First-principles data

1. trigonal lutetium(III) fluoride (LuF₃) in P-3m1, trigonal: HSE06 calculated band gap 9.4 eV